1. SiH4 on clean Au(111), coverage 0.86 per nm², intact: vdW-DF2 (remark: the same calculation in r2SCAN+rVV10 missed its lab check; the real surface's reconstruction is left out) adsorption energy, negative when adsorption is favourable -0.21 eV